Computed values

* ZrO2 in No. 137, (101)-oriented surface, 11.8 Å film: hybrid DFT (HSE06) ionisation energy 7.76 eV
* Ti2S3Se in No. 8, sheet, 1 layer: PBE+D3(BJ) ionisation energy 6.25 eV
* In2S3 in R-3c, (0001) surface, 8.8 Å film: DFT-PBE ionisation energy 6.78 eV
* low cristobalite (SiO2), (100)-oriented surface, 7.6 Å film: LAK ionisation energy 8.53 eV; vs lab value: SiO2 (amorphous): ionisation energy = 9.4 eV
* BiSbS3 in No. 8, sheet, 2 layers: HSE06@PBE (remark: doubtful) ionisation energy 6.54 eV
* ZnMgO2 in No. 156, (11-20)-oriented surface, 9.8 Å film: DFT-PBEsol ionisation energy 5.76 eV
* HfZrO4, (010) film, about 7 Å thick ({100} on the underlying tetragonal axes): DFT-PBE ionisation energy 5.79 eV
* AlGa2PAs2 in No. 44, (010)-oriented surface, 18.0 Å film: DFT-PBE ionisation energy 5.12 eV
* cubic SrF2 in No. 225, (111)-oriented surface, 10.2 Å film: WC ionisation energy 7.31 eV; vs lab value: SrF2 (Fm-3m): ionisation energy = 10.96 eV (printed as work function, counted from valence band top)
* Ga2Te5 in No. 87, (100)-oriented surface, 11.8 Å film: DFT-PBEsol ionisation energy 5.34 eV
* CsCNS in No. 62, (100)-oriented surface, 7.9 Å film: DFT-PBEsol ionisation energy 5.47 eV
* AsP, (11-20) film, about 9 Å thick: DFT (r2SCAN) ionisation energy 5.11 eV
* TiO2 in No. 154, (10-11)-oriented surface, 7.8 Å film: hybrid DFT (HSE06) ionisation energy 8.97 eV; vs lab value: TiO2 (anatase, I41/amd): ionisation energy = 7.3 eV (valence band maximum relative to vacuum)
* Mo2SSe3 in Cm, sheet, 1 layer: optB88-vdW (remark: doubtful) ionisation energy 5.41 eV
* CdAs in No. 61, (001)-oriented surface, 4.1 Å film: DFT-PBE ionisation energy 4.58 eV
* GeSi2 in No. 156, (11-20)-oriented surface, 7.8 Å film, hydrogen-capped: rSCAN ionisation energy 4.84 eV